Calculated properties

According to transition-state theory on r2SCAN+rVV10, the reaction O-H* + Si(OEt)4 → O-Si(OEt)3* + EtOH (first ligand exchange) on hydroxylated m-HfO2(-111) (2.3 terminal OH nm⁻², 2.3 bridging OH nm⁻²) (1.31 nm² surface cell) (remark: this method missed its lab check on barriers; the products lie above the transition state) has a log10 of the surface reaction rate constant in s⁻¹, starting from the adsorbed state, at 100 °C of 5.6, a log10 of the surface reaction rate constant in s⁻¹, starting from the adsorbed state, at 200 °C of 7.1, a log10 of the surface reaction rate constant in s⁻¹, starting from the adsorbed state, at 300 °C of 8.1 and a log10 of the surface reaction rate constant in s⁻¹, starting from the adsorbed state, at 400 °C of 8.8.